Computed values

Crystal  Symmetry  System  Functional  Remark  Isotropic ⁷³Ge hyperfine constant [MHz]  ⁷³Ge anisotropic hf coupling A_aniso (A∥ = A_iso + 2A_aniso) [MHz]
germanium (Ge)  -  titanium in an interstitial position, at the measured lattice, charge +2, spin 1, about C3v symmetry, nucleus: Ge with 4 Ge at 2.44 to 2.45 Å, 5.02 Å from the atom with the most spin, mean of 3 alike  DD-PBE0 on HSE06 geometries  the isotropic part lacks core polarization  -8.06  -0.11
rutile germanium(IV) oxide  #136  nitrogen dopant on an oxygen site complexed with an oxygen vacancy, charge 0, spin 1/2, about C2v symmetry, nucleus: Ge with 1 N at 1.80 Å and 4 O at 1.82 to 1.93 Å, 3.65 Å from the atom with the most spin, mean of 2 alike  PBEsol on HSE06 geometries  this charge is never the stable one; the isotropic part lacks core polarization  -71.1  -3.24
zinc-blende SiGe  #216  cobalt dopant on a silicon site, an ordered alloy, charge -2, spin 3/2, about Td symmetry, nucleus: Ge with 4 Si at 2.39 to 2.41 Å, 6.05 Å from the atom with the most spin, mean of 12 alike  HSE  the isotropic part lacks core polarization  -1.99  -0.18